Computed values

Ca$_{2}$Au$_{2}$Pb intermetallic [P4/mbm, no. 127], (100) face, 11.7 Å slab by DFT (PBE) (remark: doubtful) -> density of states within about 0.2 eV of the Fermi level 0.484 states/eV per atom
anatase IrO2 [I41/amd], (001) surface, 12.1 Å film by DFT (PBEsol) -> density of states within about 0.2 eV of the Fermi level 0.742 states/eV per atom
Ti$_{2}$CN [R$\bar{3}$m, no. 166] by DFT (PBE) -> density of states within about 0.2 eV of the Fermi level 0.336 states/eV per atom, mean Fermi velocity 5.936 10⁵ m/s
Ta2WN3 [P-62m], (10-10) surface, 13.4 Å film by DFT (PBE) -> density of states within about 0.2 eV of the Fermi level 0.383 states/eV per atom
gold (Au), (111) face, 11.7 Å slab by rSCAN -> density of states within about 0.2 eV of the Fermi level 0.281 states/eV per atom
Co2Si [Pnma], (100) surface, 9.8 Å film by DFT (r2SCAN) -> density of states within about 0.2 eV of the Fermi level 0.641 states/eV per atom, spin polarisation near the Fermi level -49.77 %, largest spin moment on one atom 1.740 μB
SnSi$_{4}$C$_{3}$Ge$_{2}$ [I$\bar{4}$m2, no. 119] by DFT (r2SCAN) -> density of states within about 0.2 eV of the Fermi level 0.125 states/eV per atom
CaGa2, (10-10) film, about 8 Å thick by DFT (PBEsol) (remark: doubtful) -> density of states within about 0.2 eV of the Fermi level 0.729 states/eV per atom
lutetium nickel borocarbide (LuNi$_{2}$B$_{2}$C) [I4/mmm, no. 139], (100) face, 5.1 Å slab by DFT (r2SCAN) -> density of states within about 0.2 eV of the Fermi level 0.496 states/eV per atom
B2 ZrRu [Pm-3m], (110) surface, 13.7 Å film by DFT (LDA) -> density of states within about 0.2 eV of the Fermi level 0.608 states/eV per atom
boron nitride (BN), (110)-oriented film, ~9 Å thick, outermost B replaced by In by AM05 -> density of states within about 0.2 eV of the Fermi level 0.234 states/eV per atom
Pt2Al3 [P-3m1], (10-10) surface, 7.3 Å film by DFT (PBEsol) -> density of states within about 0.2 eV of the Fermi level 0.273 states/eV per atom